Simulation summary

- TiV intermetallic (space group P2_1/m): HSE06 hybrid DFT DOS near EF (about ±0.2 eV) 1.095 states/eV per atom, average Fermi velocity 2.722 10⁵ m/s
- zirconium oxide Zr2O (space group Pnnm): r2SCAN+SOC DOS near EF (about ±0.2 eV) 0.402 states/eV per atom
- copper indium antimonide CuInSb (space group P4/nmm), on the lattice of AuInSb: HSE06 hybrid DFT DOS near EF (about ±0.2 eV) 0.493 states/eV per atom
- Fe2RuIn3 intermetallic (space group P4/mmm): HSE06 hybrid DFT DOS near EF (about ±0.2 eV) 0.298 states/eV per atom, spin polarization near the Fermi level -33.27 %, max. atomic spin moment ms 3.039 μ_B
- Al3Ti3In2 (space group Amm2), on the lattice of Mg3Ti3In2: GGA-PBEsol DOS near EF (about ±0.2 eV) 0.829 states/eV per atom, spin polarization near the Fermi level -3.75 %, max. atomic spin moment ms 0.281 μ_B
- Au2Zn intermetallic (space group Cmc2_1): HSE06 hybrid DFT DOS near EF (about ±0.2 eV) 0.230 states/eV per atom
- TiHf2V (space group F-43m): GGA-PBEsol DOS near EF (about ±0.2 eV) 1.720 states/eV per atom, average Fermi velocity 2.982 10⁵ m/s, spin polarization near the Fermi level -12.18 %, max. atomic spin moment ms 1.376 μ_B
- palladium silicide Pd2Si3 (space group P6_3/mmc), on the lattice of Ni2Si3: r2SCAN meta-GGA DOS near EF (about ±0.2 eV) 0.203 states/eV per atom
- Ti2WNi intermetallic (space group Fm-3m), +1% uniaxial strain along [001]: HSEsol+SOC DOS near EF (about ±0.2 eV) 0.306 states/eV per atom, average Fermi velocity 3.526 10⁵ m/s, elastic strain energy 1.092 meV per atom, uniaxial normal stress (compression negative) 2.543 GPa
- ordered Hf0.5Zr0.5S1.5Te0.5 (space group Cm), -0.75% biaxial strain in the (100) plane: DFT-LDA DOS near EF (about ±0.2 eV) 0.131 states/eV per atom
- MgLaPd2Ga intermetallic (space group I-4m2): GGA-PBEsol DOS near EF (about ±0.2 eV) 0.566 states/eV per atom, Voigt–Reuss–Hill shear modulus 19.43 GPa, aggregate Young's modulus Y (VRH) 54.41 GPa, elastic stiffness constant C11 111.0 GPa, elastic stiffness constant C12 74.95 GPa, elastic stiffness constant C13 82.26 GPa
- NbRh (space group P4/mmm): DFT-LDA DOS near EF (about ±0.2 eV) 0.797 states/eV per atom, average Fermi velocity 6.252 10⁵ m/s
- tantalum aluminum carbide TaAlC2 (space group P4/mmm): r2SCAN meta-GGA DOS near EF (about ±0.2 eV) 0.198 states/eV per atom, average Fermi velocity 5.345 10⁵ m/s
- TaRe3 intermetallic (space group P4/nmm): HSE06 hybrid DFT (remark: doubtful: this method may have relaxed the cell to another structure than the given one) DOS near EF (about ±0.2 eV) 0.497 states/eV per atom
- K5InO2S (space group P4/mmm): SCAN+rVV10 DOS near EF (about ±0.2 eV) 0.261 states/eV per atom
- SrRh3Ga2 (space group P6/mmm): rev-vdW-DF2 (remark: doubtful) DOS near EF (about ±0.2 eV) 0.588 states/eV per atom